Computed values

Q: What does ωB97M-V/SMD//B3LYP-D4 give for aqueous-phase silicon–nitrogen bond hydrolysis assisted by H2SO4 in silicon nitride modeled as the Si(OH)3-NH2 cluster (with 3 extra water molecules treated explicitly, 1 mol L⁻¹ preassembled etchant, via an associative pathway) (remark: this method missed its lab check; ωB97M-V's Si-N barriers are far below those from measured etch rates)?
A: The gas-phase electronic part of the Gibbs energy barrier at 25 °C is 93.3 kJ/mol, the continuum solvation part of the Gibbs energy barrier at 25 °C is -43.6 kJ/mol, the zero-point part of the Gibbs energy barrier at 25 °C is -14.4 kJ/mol, the thermal enthalpy part of the Gibbs energy barrier at 25 °C is 2.8 kJ/mol and the entropic (-TΔS) part of the Gibbs energy barrier at 25 °C is -7.0 kJ/mol.

Q: What does ωB97M-V/SMD//B3LYP-D4 give for the aqueous cleavage of the Si-O bond of Si(OH)2F-OSi(OH)3 (a cluster model of SiO2) by HF with H3PO4 (3 further explicit waters, etchant at 1 mol/L, its parts already together, associative path) (remark: this method missed its lab check)?
A: The gas-phase electronic part of the Gibbs energy barrier at 25 °C is -61.5 kJ/mol, the continuum solvation part of the Gibbs energy barrier at 25 °C is 24.6 kJ/mol, the zero-point part of the Gibbs energy barrier at 25 °C is 15.2 kJ/mol, the thermal enthalpy part of the Gibbs energy barrier at 25 °C is -9.6 kJ/mol and the entropic (-TΔS) part of the Gibbs energy barrier at 25 °C is 78.8 kJ/mol.

Q: What does ωB97M-V/SMD//B3LYP-D4 give for Zr-N cleavage by F⁻(aq) in Zr(OH)3-NH2 (oxidized Zr nitride surface, cluster model) (3 added explicit waters, c(etchant) = 1 mol/L, via initial addition of the new group to the metal) (remark: this method missed its lab check; the metal has fewer neighbors than in many solids, so may react far more easily than its film; the metal may hold too few waters; ωB97M-V's barriers on metals are below measured ones)?
A: The gas-phase electronic part of the Gibbs energy barrier at 25 °C is 9.9 kJ/mol, the continuum solvation part of the Gibbs energy barrier at 25 °C is 24.2 kJ/mol, the zero-point part of the Gibbs energy barrier at 25 °C is 2.2 kJ/mol, the thermal enthalpy part of the Gibbs energy barrier at 25 °C is -2.9 kJ/mol and the entropic (-TΔS) part of the Gibbs energy barrier at 25 °C is 5.6 kJ/mol.

Q: What does ωB97M-V/SMD//B3LYP-D4 give for Si–C bond hydrolysis of the low-k SiCOH model cluster Si(OSiH3)3-CH3 in liquid water (associative reaction in pure water with 3 more waters included explicitly) (remark: this method missed its lab check)?
A: The gas-phase electronic part of the Gibbs energy barrier at 25 °C is 143.1 kJ/mol, the continuum solvation part of the Gibbs energy barrier at 25 °C is 2.7 kJ/mol, the zero-point part of the Gibbs energy barrier at 25 °C is 4.2 kJ/mol, the thermal enthalpy part of the Gibbs energy barrier at 25 °C is -6.7 kJ/mol and the entropic (-TΔS) part of the Gibbs energy barrier at 25 °C is 63.2 kJ/mol.

Task: estimate the ωB97M-V/SMD//B3LYP-D4 result for the Si–N bond-breaking reaction between HCl and Si(NHSiH3)2(OH)-NHSiH3 (silicon nitride in the cluster approximation) under aqueous conditions (with 3 extra water molecules treated explicitly, 1 mol L⁻¹ preassembled etchant, via an associative pathway) (remark: this method missed its lab check; ωB97M-V's Si-N barriers are far below those from measured etch rates).
Answer: gas-phase electronic part of the Gibbs energy barrier at 25 °C -82.2 kJ/mol, continuum solvation part of the Gibbs energy barrier at 25 °C 63.8 kJ/mol, zero-point part of the Gibbs energy barrier at 25 °C 10.0 kJ/mol, thermal enthalpy part of the Gibbs energy barrier at 25 °C 3.1 kJ/mol and entropic (-TΔS) part of the Gibbs energy barrier at 25 °C 47.6 kJ/mol

Task: estimate the ωB97M-V/SMD//B3LYP-D4 result for the aqueous cleavage of the Si-Si bond of SiH2(OH)-SiH2CH3 (a cluster model of carbon-doped silicon) by F⁻ (microsolvated by 3 extra waters, 1 mol/L etchant, associative route) (remark: this method missed its lab check).
Answer: gas-phase electronic part of the Gibbs energy barrier at 25 °C -60.7 kJ/mol, continuum solvation part of the Gibbs energy barrier at 25 °C 75.4 kJ/mol, zero-point part of the Gibbs energy barrier at 25 °C 8.7 kJ/mol, thermal enthalpy part of the Gibbs energy barrier at 25 °C -3.8 kJ/mol and entropic (-TΔS) part of the Gibbs energy barrier at 25 °C 61.4 kJ/mol

Task: estimate the ωB97M-V/SMD//B3LYP-D4 result for cleavage by HF in water of the Si–N bond of a corner Si(OH)-NH unit in the silicon nitride cage cluster Si4(NH)6 with its remaining corners capped by H (microsolvated by 3 extra waters, 1 mol/L etchant, associative route) (remark: this method missed its lab check; ωB97M-V's Si-N barriers are far below those from measured etch rates).
Answer: gas-phase electronic part of the Gibbs energy barrier at 25 °C 48.1 kJ/mol, continuum solvation part of the Gibbs energy barrier at 25 °C -29.9 kJ/mol, zero-point part of the Gibbs energy barrier at 25 °C -1.5 kJ/mol, thermal enthalpy part of the Gibbs energy barrier at 25 °C 1.0 kJ/mol and entropic (-TΔS) part of the Gibbs energy barrier at 25 °C -2.7 kJ/mol

Q: What does ωB97M-V/SMD//B3LYP-D4 give for Si-O bond breaking by aqueous HF/H3PO4 etchant in the Si(CH3)(OH)2-OSiH3 cluster model of low-k carbon-doped oxide (with 3 extra water molecules treated explicitly, 1 mol L⁻¹ preassembled etchant, via an associative pathway) (remark: this method missed its lab check)?
A: The gas-phase electronic part of the Gibbs energy barrier at 25 °C is -52.5 kJ/mol, the continuum solvation part of the Gibbs energy barrier at 25 °C is 51.5 kJ/mol, the zero-point part of the Gibbs energy barrier at 25 °C is 11.7 kJ/mol, the thermal enthalpy part of the Gibbs energy barrier at 25 °C is -4.8 kJ/mol and the entropic (-TΔS) part of the Gibbs energy barrier at 25 °C is 64.8 kJ/mol.

Q: What does ωB97M-V/SMD//B3LYP-D4 give for the silicon wet-etch step in which aqueous H3PO4 breaks the Si-O bond of the model cluster SiH2(SiH3)-OH (microsolvated by 3 extra waters, 1 mol/L etchant, associative route) (remark: this method missed its lab check)?
A: The gas-phase electronic part of the Gibbs energy barrier at 25 °C is -59.7 kJ/mol, the continuum solvation part of the Gibbs energy barrier at 25 °C is 59.6 kJ/mol, the zero-point part of the Gibbs energy barrier at 25 °C is 2.1 kJ/mol, the thermal enthalpy part of the Gibbs energy barrier at 25 °C is -0.3 kJ/mol and the entropic (-TΔS) part of the Gibbs energy barrier at 25 °C is 51.0 kJ/mol.

Task: estimate the ωB97M-V/SMD//B3LYP-D4 result for the aqueous oxidation of the Si-Ge bond of SiF3-GeH3 (a cluster model of SiGe) by peracetic acid (3 further explicit waters, etchant at 1 mol/L, multistep oxidation) (remark: this method missed its lab check; ωB97M-V's barriers for Ge and SiGe are far above those from measured etch rates).
Answer: gas-phase electronic part of the Gibbs energy barrier at 25 °C 34.4 kJ/mol, continuum solvation part of the Gibbs energy barrier at 25 °C -39.8 kJ/mol, zero-point part of the Gibbs energy barrier at 25 °C 1.1 kJ/mol, thermal enthalpy part of the Gibbs energy barrier at 25 °C 0.3 kJ/mol and entropic (-TΔS) part of the Gibbs energy barrier at 25 °C 53.4 kJ/mol

Q: What does ωB97M-V/SMD//B3LYP-D4 give for aqueous-phase scission of the molybdenum–oxygen bond in MoO2(OH)-OMoO2OH (a molecular model for MoO3) by HBr (pathway with the new ligand coordinating to the metal first, 3 additional explicit waters, preformed etchant complex at 1 mol/L) (remark: this method missed its lab check; the vibrations don't confirm a saddle; the metal has fewer neighbors than in many solids, so may react far more easily than its film; the metal may hold too few waters; ωB97M-V's barriers on metals are below measured ones; forms with a further bridge, which can be much lower, were left out)?
A: The gas-phase electronic part of the Gibbs energy barrier at 25 °C is -61.4 kJ/mol, the continuum solvation part of the Gibbs energy barrier at 25 °C is 41.1 kJ/mol, the zero-point part of the Gibbs energy barrier at 25 °C is 11.0 kJ/mol, the thermal enthalpy part of the Gibbs energy barrier at 25 °C is -2.5 kJ/mol and the entropic (-TΔS) part of the Gibbs energy barrier at 25 °C is 63.3 kJ/mol.

Task: estimate the ωB97M-V/SMD//B3LYP-D4 result for HF-mediated hydrolytic cleavage of the Si–Si bond of the silicon model cluster Si(OH)3-SiH3 in water (microsolvated by 3 extra waters, 1 mol/L etchant, associative route) (remark: this method missed its lab check).
Answer: gas-phase electronic part of the Gibbs energy barrier at 25 °C 55.3 kJ/mol, continuum solvation part of the Gibbs energy barrier at 25 °C -9.0 kJ/mol, zero-point part of the Gibbs energy barrier at 25 °C 4.2 kJ/mol, thermal enthalpy part of the Gibbs energy barrier at 25 °C -3.0 kJ/mol and entropic (-TΔS) part of the Gibbs energy barrier at 25 °C 57.8 kJ/mol

Task: estimate the ωB97M-V/SMD//B3LYP-D4 result for Mo–O bond cleavage in MoO2(OH)-OMoO2OH (a cluster model of MoO3) by aqueous NH2OH attacking through its O atom (3 added explicit waters, c(etchant) = 1 mol/L, via initial addition of the new group to the metal) (remark: this method missed its lab check; rough, as its top isn't a saddle; the metal has fewer neighbors than in many solids, so may react far more easily than its film; the metal may hold too few waters; ωB97M-V's barriers on metals are below measured ones; forms with a further bridge, which can be much lower, were left out).
Answer: gas-phase electronic part of the Gibbs energy barrier at 25 °C 24.6 kJ/mol, continuum solvation part of the Gibbs energy barrier at 25 °C 21.2 kJ/mol, zero-point part of the Gibbs energy barrier at 25 °C -2.8 kJ/mol, thermal enthalpy part of the Gibbs energy barrier at 25 °C -0.3 kJ/mol and entropic (-TΔS) part of the Gibbs energy barrier at 25 °C 0.7 kJ/mol

Task: estimate the ωB97M-V/SMD//B3LYP-D4 result for the aqueous cleavage of the B-N bond of B(OH)2-NHBH2 (a cluster model of boron nitride) by water (associative reaction in pure water with 3 more waters included explicitly) (remark: this method missed its lab check; a lower path may exist).
Answer: gas-phase electronic part of the Gibbs energy barrier at 25 °C 121.3 kJ/mol, continuum solvation part of the Gibbs energy barrier at 25 °C -55.8 kJ/mol, zero-point part of the Gibbs energy barrier at 25 °C -4.1 kJ/mol, thermal enthalpy part of the Gibbs energy barrier at 25 °C -2.6 kJ/mol and entropic (-TΔS) part of the Gibbs energy barrier at 25 °C 47.4 kJ/mol

Q: What does ωB97M-V/SMD//B3LYP-D4 give for Si-Si bond breaking in Si(OSiH3)(SiH3)2-SiH3 (cluster model of Si with a native oxide overlayer, etchant: OH⁻, solvent: water) (microsolvated by 3 extra waters, 1 mol/L etchant, associative route) (remark: this method missed its lab check; rough, as its top isn't a saddle)?
A: The gas-phase electronic part of the Gibbs energy barrier at 25 °C is -41.6 kJ/mol, the continuum solvation part of the Gibbs energy barrier at 25 °C is 15.9 kJ/mol, the zero-point part of the Gibbs energy barrier at 25 °C is 8.6 kJ/mol, the thermal enthalpy part of the Gibbs energy barrier at 25 °C is 1.3 kJ/mol and the entropic (-TΔS) part of the Gibbs energy barrier at 25 °C is 50.7 kJ/mol.

Task: estimate the ωB97M-V/SMD//B3LYP-D4 result for the aqueous cleavage of the Si-O bond of Si(CH2Cl)(OH)2-OSiH3 (a cluster model of a low-k film or a silane's monolayer) by HF (microsolvated by 3 extra waters, 1 mol/L etchant, associative route) (remark: this method missed its lab check).
Answer: gas-phase electronic part of the Gibbs energy barrier at 25 °C 34.4 kJ/mol, continuum solvation part of the Gibbs energy barrier at 25 °C -40.9 kJ/mol, zero-point part of the Gibbs energy barrier at 25 °C 6.4 kJ/mol, thermal enthalpy part of the Gibbs energy barrier at 25 °C -3.0 kJ/mol and entropic (-TΔS) part of the Gibbs energy barrier at 25 °C 57.7 kJ/mol

Q: What does ωB97M-V/SMD//B3LYP-D4 give for the aqueous cleavage of the In-Sb bond of InCl2(H2O)-SbH2 (a cluster model of InSb) by acid hydrolysis with H3O⁺ (3 further explicit waters, etchant at 1 mol/L, hydrolysis) (remark: this method missed its lab check; the metal has fewer neighbors than in many solids, so may react far more easily than its film; the metal may hold too few waters; ωB97M-V's barriers on metals are below measured ones)?
A: The gas-phase electronic part of the Gibbs energy barrier at 25 °C is 71.0 kJ/mol, the continuum solvation part of the Gibbs energy barrier at 25 °C is -21.7 kJ/mol, the zero-point part of the Gibbs energy barrier at 25 °C is -0.5 kJ/mol, the thermal enthalpy part of the Gibbs energy barrier at 25 °C is -4.2 kJ/mol and the entropic (-TΔS) part of the Gibbs energy barrier at 25 °C is 64.1 kJ/mol.

Task: estimate the ωB97M-V/SMD//B3LYP-D4 result for aqueous Zr–O hydrolysis (cluster: Zr(OH)3-OZr(OH)3, model for: ZrO2, reagent: H2O, assisting species: NH3) (extra explicit H2O: 3, etchant: 1 mol/L, reaction type: hydrolysis) (remark: this method missed its lab check; rough, as its top isn't a saddle; the metal has fewer neighbors than in many solids, so may react far more easily than its film; the metal may hold too few waters; ωB97M-V's barriers on metals are below measured ones; forms with a further bridge, which can be much lower, were left out).
Answer: gas-phase electronic part of the Gibbs energy barrier at 25 °C 49.5 kJ/mol, continuum solvation part of the Gibbs energy barrier at 25 °C -6.4 kJ/mol, zero-point part of the Gibbs energy barrier at 25 °C 3.2 kJ/mol, thermal enthalpy part of the Gibbs energy barrier at 25 °C -3.2 kJ/mol and entropic (-TΔS) part of the Gibbs energy barrier at 25 °C 6.1 kJ/mol

Q: What does ωB97M-V/SMD//B3LYP-D4 give for the aqueous cleavage of the Si-O bond of Si(OSiH3)3-OH (a cluster model of SiO2) by acid hydrolysis with H3O⁺ (3 further explicit waters, etchant at 1 mol/L, associative path) (remark: this method missed its lab check; probably too high, as the hydronium must stay beside the bond)?
A: The gas-phase electronic part of the Gibbs energy barrier at 25 °C is -37.2 kJ/mol, the continuum solvation part of the Gibbs energy barrier at 25 °C is 47.9 kJ/mol, the zero-point part of the Gibbs energy barrier at 25 °C is 9.4 kJ/mol, the thermal enthalpy part of the Gibbs energy barrier at 25 °C is -0.9 kJ/mol and the entropic (-TΔS) part of the Gibbs energy barrier at 25 °C is 58.2 kJ/mol.

Q: What does ωB97M-V/SMD//B3LYP-D4 give for the HF-assisted hydrolysis of the Ge–F bond of [GeF4-F]⁻ in aqueous solution (microsolvated by 3 extra waters, 1 mol/L etchant, associative route) (remark: this method missed its lab check)?
A: The gas-phase electronic part of the Gibbs energy barrier at 25 °C is -20.7 kJ/mol, the continuum solvation part of the Gibbs energy barrier at 25 °C is 93.2 kJ/mol, the zero-point part of the Gibbs energy barrier at 25 °C is -8.9 kJ/mol, the thermal enthalpy part of the Gibbs energy barrier at 25 °C is -2.5 kJ/mol and the entropic (-TΔS) part of the Gibbs energy barrier at 25 °C is 3.3 kJ/mol.

Task: estimate the ωB97M-V/SMD//B3LYP-D4 result for the aqueous cleavage of the Si-O bond of Si(OH)2-O in the ring Si(OH)2O(Si(OH)2O) (a cluster model of strained SiO2) by H3PO4 (3 further explicit waters, etchant at 1 mol/L, associative path) (remark: this method missed its lab check).
Answer: gas-phase electronic part of the Gibbs energy barrier at 25 °C -146.7 kJ/mol, continuum solvation part of the Gibbs energy barrier at 25 °C 96.4 kJ/mol, zero-point part of the Gibbs energy barrier at 25 °C 5.4 kJ/mol, thermal enthalpy part of the Gibbs energy barrier at 25 °C -7.0 kJ/mol and entropic (-TΔS) part of the Gibbs energy barrier at 25 °C 71.6 kJ/mol

Q: What does ωB97M-V/SMD//B3LYP-D4 give for HF attack on a Si(OH)3-OGe(OH)3 cluster representing oxidized SiGe with Si–O bond rupture in aqueous medium (microsolvated by 3 extra waters, 1 mol/L etchant, associative route) (remark: this method missed its lab check)?
A: The gas-phase electronic part of the Gibbs energy barrier at 25 °C is -44.7 kJ/mol, the continuum solvation part of the Gibbs energy barrier at 25 °C is 23.4 kJ/mol, the zero-point part of the Gibbs energy barrier at 25 °C is 11.9 kJ/mol, the thermal enthalpy part of the Gibbs energy barrier at 25 °C is -3.6 kJ/mol and the entropic (-TΔS) part of the Gibbs energy barrier at 25 °C is 60.9 kJ/mol.

Task: estimate the ωB97M-V/SMD//B3LYP-D4 result for Si–N bond scission by aqueous HF/HCl in the SiN_x model cluster Si(NH2)2(OH)-NHSiH3 (with 3 extra water molecules treated explicitly, 1 mol L⁻¹ preassembled etchant, via an associative pathway) (remark: this method missed its lab check; probably overstates the barrier, as another protonated group would leave first; ωB97M-V's Si-N barriers are far below those from measured etch rates).
Answer: gas-phase electronic part of the Gibbs energy barrier at 25 °C 55.9 kJ/mol, continuum solvation part of the Gibbs energy barrier at 25 °C -14.8 kJ/mol, zero-point part of the Gibbs energy barrier at 25 °C -5.5 kJ/mol, thermal enthalpy part of the Gibbs energy barrier at 25 °C -8.0 kJ/mol and entropic (-TΔS) part of the Gibbs energy barrier at 25 °C 17.6 kJ/mol

Task: estimate the ωB97M-V/SMD//B3LYP-D4 result for the GeH(GeH3)2–H + HF reaction in water (Ge–H cleavage, germanium cluster model) (1 M etchant, +2 explicit H2O, direct reaction, no adduct formed) (remark: this method missed its lab check; ωB97M-V's barriers for Ge and SiGe are far above those from measured etch rates).
Answer: gas-phase electronic part of the Gibbs energy barrier at 25 °C 153.2 kJ/mol, continuum solvation part of the Gibbs energy barrier at 25 °C -44.0 kJ/mol, zero-point part of the Gibbs energy barrier at 25 °C -4.3 kJ/mol, thermal enthalpy part of the Gibbs energy barrier at 25 °C 0.6 kJ/mol and entropic (-TΔS) part of the Gibbs energy barrier at 25 °C 48.3 kJ/mol